Calculated properties

Compound, Symmetry, Case, Method, Result
C₁₂H₁₂N₂S₂, P-1, at 3 GPa, rVV10, directionally averaged hole effective mass (harmonic mean) 1.526 mₑ
Zn₄CdS₂Se₃, R3m, -1.2% biaxial strain in the (0001) plane, PET-OMat-S (machine-learned potential), volume 23.0 Å^3/atom
Pd6Si, P4/mmm, -, PBEsol, electronic density of states near the Fermi level (within about 0.2 eV) 0.609 states/eV per atom; shear modulus (VRH average) 62.22 GPa; Young's modulus (Voigt–Reuss–Hill average) 168.5 GPa; elastic tensor component C11 250.4 GPa; elastic tensor component C12 174.3 GPa; elastic tensor component C13 154.6 GPa
CuCoIr₄Ru₂, C222, -, PBEsol, electronic density of states near the Fermi level (within about 0.2 eV) 1.238 states/eV per atom; spin polarization near the Fermi level -0.62 %; maximum site-projected spin moment 0.231 Bohr magnetons